DFT results

formula & space group & system & functional & remark & result & experimental value \\
\hline
SnO2 & P3221 & - & r2SCAN & - & elastic constant C11 16.61 GPa; elastic constant C12 13.40 GPa; elastic constant C13 8.03 GPa; elastic constant C33 46.01 GPa; elastic constant C44 2.00 GPa & - \\
PbS & - & 2D sheet & LDA & - & VBM depth below vacuum 4.55 eV & - \\
rhombohedral GaLaO3 & R-3c & (0001)-plane biaxial strain: +1.5%, cell clamped out of plane & PBEsol & - & computed E_gap 3.34 eV & unstrained GaLaO3 (orthorhombic perovskite, Pnma): band gap = 4.4 eV \\
Ru11Mo & Pmm2 & +1% uniaxial strain along [100] & GFN1-xTB (tight binding) & - & E_strained − E_unstrained 1.380 meV/atom; stress along the uniaxial loading direction (positive for tension) 2.961 GPa & - \\
lonsdaleite (C) & P63/mmc & biaxially strained by -1% in the (0001) plane & SCC-DFTB (tight binding) & without LO-TO splitting & highest-frequency Γ mode without LO–TO splitting 1489 cm-1 & unstrained C (diamond, Fd-3m): highest zone-centre phonon = 1332 cm⁻¹ (single crystal, Raman) \\
WAgO3 & Pm-3m & - & PBEsol & - & bulk modulus B 243 GPa & - \\
NbTiN2 & P4/mmm & uniaxial [001] strain of -1.6% & AM05 & doubtful: the k-mesh, or the interpolation on it, may be too coarse & average DOS within approximately ±0.2 eV of the Fermi level 0.449 states/eV per atom; average electron speed at the Fermi level 7.862 10⁵ m/s & - \\
Cu3Ru3Sc2C2 & P-4m2 & - & PET-OMat-S (machine-learned potential) & - & volume per atom 13.1 Å³/atom & - \\
CsO & Immm & biaxially strained by +1% in the (100) plane & PBEsol & - & E_strained − E_unstrained 0.484 meV/atom; ⟨σ∥⟩ (tension positive) 0.417 GPa & - \\
GeSi3C3Sn & P3m1 & at p = 12 GPa & TPSS & - & average DOS within approximately ±0.2 eV of the Fermi level 0.180 states/eV per atom & - \\
wurtzite BeO & P63mc & (0001)-plane biaxial strain: +3.6%, cell clamped out of plane & GW (G0W0 from PBE) & - & computed E_gap 9.26 eV & unstrained BeO (P63mc): band gap = 10.59 eV (ground-state structure, not zinc-blende; at Γ) \\
Pb7S6Se & C2/m & +2% strain along [001], no Poisson relaxation & PBE & - & directional harmonic mean hole mass ⟨1/mh*⟩⁻¹ 0.157 mₑ; E_strained − E_unstrained 2.513 meV/atom; stress along the uniaxial loading direction (positive for tension) 1.521 GPa & - \\
ordered Ti0.5Zr0.5O2 & R-3m & at p = 20 GPa & r2SCAN & - & (V − V0)/V0 -6.483 % & - \\
Mn3Co2RuGe6 & Cmmm & - & PBEsol & - & total magnetic moment per atom 0.46 μB/atom & - \\
GaInCu2Se4 & I-4 & biaxially strained by +1.5% in the (001) plane & CHGNet 0.3.0 (machine-learned potential) & - & volume per atom 24.0 Å³/atom & - \\
Ge5SiN8 & R-3m & +1.5% biaxial strain in the (0001) plane & PBE & - & directional harmonic mean hole mass ⟨1/mh*⟩⁻¹ 0.780 mₑ; E_strained − E_unstrained 7.200 meV/atom; ⟨σ∥⟩ (tension positive) 7.878 GPa & - \\
Sc3In2N5 & R-3m & +1.5% biaxial strain in the (0001) plane & MACE-MPA-0+D3(BJ) (machine-learned potential) & - & volume per atom 12.0 Å³/atom & - \\
CoRuCr6N2 & P4/mmm & - & PBE & doubtful & maximum site-projected spin moment 0.925 μB & - \\
AlHf2B2 & Cmmm & - & SevenNet-l3i5 (machine-learned potential) & - & softest optical mode frequency at q = 0 (negative if unstable) 125.2 cm-1 & - \\
Ga2Ni9Mn & P4/mmm & - & PBE & - & formation energy -0.23 eV atom⁻¹ & - \\
cubic ZrBaO3 & - & biaxially strained by +1% in the (110) plane & MACE-MPA-0+D3(BJ) (machine-learned potential) & - & E_strained − E_unstrained 2.737 meV/atom; ⟨σ∥⟩ (tension positive) 2.842 GPa & - \\
Co3Ni5Si8 & Pm & +2% uniaxial strain along [001], other dimensions held & PBE & - & computed E_gap 0.00 eV & - \\
SnSi2O6 & C2 & -1.2% biaxial strain in the (100) plane & PBEsol & - & maximum first-shell O–neighbour separation r_max 1.639 Å; strain perpendicular to the (100) plane 0.931 % & - \\
AlFe2B2 & Cmmm & (100)-plane biaxial strain: +1%, cell clamped out of plane & SevenNet-l3i5 (machine-learned potential) & - & E_strained − E_unstrained 1.982 meV/atom; ⟨σ∥⟩ (tension positive) 3.466 GPa & - \\